Calculated properties

crystal  system  theory  remark  result
CH3 over a complete fcc-hollow H adlayer on Ru(0001)  molecular adsorbate, areal density 0.99 nm⁻²  r²SCAN+rVV10  at best metastable, as a reacted form is lower in r2SCAN+rVV10  min. d(C–Ru), adsorbate C to surface Ru 2.21 Å; maximum adsorption-induced C–H bond length change 0.010 Å
CHNH adsorbed on Ru/Si-terminated CsCl-type RuSi(110)  -  rev-vdW-DF2  -  minimum bond length from adsorbed-species carbon to surface ruthenium 2.05 Å; minimum bond length from adsorbed-species nitrogen to surface ruthenium 2.13 Å; d(C–H) in the adsorbate 1.10 Å; d(C–N) in the adsorbate 1.30 Å; d(N–H) in the adsorbate 1.03 Å
HfCp2Me2 adsorbed on bare RuO2(110)  coverage 0.85 per nm², intact  r²SCAN+rVV10  the slab's magnetism is unchecked; the slab's magnetism is probably much exaggerated; at best metastable, as a reacted form is lower in r2SCAN+rVV10  min. d(C–Ru), adsorbate C to surface Ru 2.51 Å; maximum adsorption-induced Hf–C bond length change 0.038 Å
CoCp(CO)2 adsorbed on bare RuAl(110)  molecular adsorbate, areal density 1.00 nm⁻²  vdW-DF2  -  min. d(C–Ru), adsorbate C to surface Ru 2.00 Å